{"formula": "free-standing TiO2(110) (α-PbO2-type parent phase, Pbcn, No. 60, thickness of 4 cation layers)", "case": "orientation given for a 4.5 × 5.5 × 4.9 Å bulk cell, each surface carrying 2 adsorbed HF per 35 Å²", "xc": "one-shot HSE06 on r²SCAN+rVV10 orbitals and geometries", "remark": "not checked against measurements; sensitive to the arrangement of H; one-shot gaps come out too wide in this compound; the k-mesh can miss a band edge", "electron affinity (from the bulk band edge, mean of both faces) [eV]": 4.17}
{"formula": "amorphous oxide with a metal composition of In:Ga:Zn = 1:2:1", "case": "O atom (bonded to 1 In, 1 Ga and 1 Zn at 1.85 to 2.04 Å), quenched structure 5, no defects", "xc": "HSE06 on r²SCAN geometries", "remark": "such values missed their lab check; a learned potential made the glass", "quadrupole coupling C_Q of ¹⁷O [MHz]": 4.71}
{"formula": "GaN(0001):Cl (3 Cl per 4 top Ga)", "case": "reaction Ga(CH3COO)* + Cl* + CH3COOH(g) → Ga(CH3COO)2* + HCl(g) at a top Ga atom (originally bonded to 3 N and 2 Cl), periodic surface cell, 1.05 nm² in area", "xc": "ωB97M-V//r²SCAN+rVV10", "remark": "not checked against measurements; a state may be metastable; the polar slab has an unscreened field", "reaction energy of the ligand's uptake [eV]": 3.21}
{"formula": "reaction Mo(N(CH3)2)4* → Mo(N(CH3)2)3* + N(CH3)2* on Mo(321) precovered with 5.4 CH3 per nm²", "case": "slab area 1.67 × 10⁻¹⁴ cm² per cell", "xc": "optB88-vdW//rev-vdW-DF2", "remark": "the same calculation in rev-vdW-DF2 missed its lab check on clean surfaces' barriers; the layer rearranges into a higher form than its reference, and a lower one may exist; the search may have missed a lower arrangement of the layer", "activation barrier from the adsorbed reactant [eV]": 0.10, "energy of the transition state relative to the gas-phase reactant [eV]": -2.13}